First-principles data

At the HISS level, the O interstitial at SiO2/polar Al0.25Ga0.75N interfaces (2.4 Å into the Al0.25Ga0.75N from interface 2, the N face, (000-1), of Al0.25Ga0.75N against SiO2, bonded to 2 Al + 2 Ga at charge +2, bonded to 2 Al + 1 Ga at charge -2) (remark: one site in one model; shallow levels aren't counted; includes a wider rearrangement of the stack; the defect moves or rebonds away from this site) shows a stable charge with the Fermi level at the VBM of Al0.25Ga0.75N of 2 e and a stable charge with the Fermi level at the CBM of Al0.25Ga0.75N of -2 e.